DFT results

SiH₂I adsorbed on the Br-precovered (6.5 nm⁻²), Si-terminated (112) surface of tetragonal MoSi₂, slab area 1.24 × 10⁻¹⁴ cm² per cell | rev-vdW-DF2 (remark: the surface itself rearranges; the layer has a lower arrangement that the search missed) | nearest-neighbour distance from adsorbate Si to surface Si: 2.41 angstrom | longest Si-H bond length in the adsorbate: 1.49 angstrom | silicon–iodine bond length in the adsorbate: 2.48 angstrom
SiH3 adsorbed on Si-terminated PtSi(011) (axes b < a < c) precovered with 4.4 PF3 per nm², slab area 1.58 × 10⁻¹⁴ cm² per cell | rev-vdW-DF2 (remark: the layer rearranges into a lower form than its reference; an adsorbed state may be short-lived; the search may have missed a lower arrangement of the layer) | nearest-neighbour distance from adsorbate Si to surface Si: 2.38 angstrom | longest Si-H bond length in the adsorbate: 1.50 angstrom